Calculated properties

Formula & Space group & Case & Theory & Remark & Isotropic ⁶⁹Ga hyperfine coupling a [MHz] & Axial ⁶⁹Ga hyperfine coupling b (A∥ = a + 2b) [MHz] \\
\hline
hexagonal GaN & - & gallium-site sodium, charge -1, spin 1/2, about Cs symmetry, nucleus: Ga with 4 N at 1.94 to 1.96 Å, 3.44 Å from the atom with the most spin, mean of 2 alike & r2SCAN on HSE06 geometries & the isotropic part lacks core polarization; in a test radical the isotropic part was over 25% off the all-electron value & -6.19 & 0.41 \\
monoclinic Ga$_2$O$_3$ & - & pair made of oxygen-site carbon and oxygen-site fluorine, charge 0, spin 1/2, on the O site with 3 Ga at a mean 1.91 Å and the O site with 3 Ga at a mean 1.87 Å, about C1 symmetry, nucleus: Ga with 3 O at 1.87 to 1.91 Å and 1 C at 1.89 Å, 1.89 Å from the atom with the most spin & r2SCAN on HSE06 geometries & this charge is never the stable one; the isotropic part lacks core polarization; in a test radical the isotropic part was over 25% off the all-electron value & -192 & 6.78 \\
InGaZnO4 & P2/m & Al on Ga's site next to interstitial F, Ga and Zn ordered in rows, charge 0, spin 1/2, about C1 symmetry, nucleus: Ga with 4 O at 1.83 to 1.87 Å, 1.83 Å from the atom with the most spin & DD-PBE0 on HSE06 geometries & the isotropic part lacks core polarization & -85.9 & -1.20 \\